Calculated properties

[r2SCAN meta-GGA] PdRh₃Y₄ [P4/mmm]: wavelength at the reflectance minimum = 450 nm, reflectivity at the bottom of the spectral dip = 34 %
[r2SCAN meta-GGA] SnCoYLa₂ [P4/mmm]: wavelength at the reflectance minimum = 450 nm, reflectivity at the bottom of the spectral dip = 46 %
[r2SCAN+U] Am₂NpO₆ [P-3m1]: wavelength at the reflectance minimum = 650 nm, reflectivity at the bottom of the spectral dip = 10 %
[r2SCAN meta-GGA] Al₂GaIr₂NiZr₃ [Amm2]: wavelength at the reflectance minimum = 580 nm, reflectivity at the bottom of the spectral dip = 52 %